First-principles data

Ag5Ga2Sn (Immm, orthorhombic) | r2SCAN | hyperbolic bandwidth 0.00 eV | average interband ε₂ between 800 and 2500 nm 59
Ba2Ag2F7 (C2/m, monoclinic) | r2SCAN | me* (17° from [10−1]) 19 m₀ | electron mass parallel to the b-axis 23 m₀
La7Co2In2 (Cmmm) | r2SCAN | ε2^inter(3 eV) 13 | ε2^inter(5 eV) 6.1
Bi2TeSI2 (Pm, monoclinic) | r2SCAN shifted to the HSE06 gap+SOC | refractive index at 589 nm for light polarized along b 3.68 | n(589 nm) at 11° from the a axis 3.62 | index of refraction at 589 nm for light polarized 12° from the c-axis 3.72
Ca2Pt4GaGe3 (P-4m2, tetragonal) | r2SCAN (remark: elastically unstable) | volumetric mass density 10.2 g/cm^3
LaRuSn2 (Cmcm, orthorhombic) | r2SCAN | average volume of lanthanum atoms by Bader partitioning 22.9 Å^3 | average volume of ruthenium atoms by Bader partitioning 22.0 Å^3 | average volume of tin atoms by Bader partitioning 24.7 Å^3
Sr2Au2Al (Fdd2, orthorhombic) | r2SCAN | worst-axis resistivity scaling figure of merit ρ0 × λ 42.8 ×10⁻¹⁶ Ω m²
Y5Cu2Au3Al15 (I4mm, tetragonal) | r2SCAN | plasma frequency 4.03 eV | r.m.s. Fermi speed 7.12 ×10⁵ m/s | λ × ρ0 23.3 ×10⁻¹⁶ Ω m² | plasma frequency along the direction where it is lowest 2.77 eV | maximum Drude plasma frequency 4.53 eV | resistivity scaling figure of merit ρλ for the best axis 19.0 ×10⁻¹⁶ Ω m²